Calculated properties

1. C2H2 on Si-terminated tetragonal MoSi2(112) with 7.3 preadsorbed Si atoms/nm², cell cross-section 1.24 nm^2: RPBE//rev-vdW-DF2 (remark: the same calculation in rev-vdW-DF2 missed its lab check on clean surfaces; the surface itself rearranges; the layer rearranges into a lower form than its reference; the search may have missed a lower arrangement of the layer) adsorption energy E_ads (negative = bound) -1.98 eV, weakening of adsorption relative to the clean surface (positive if weaker) -0.33 eV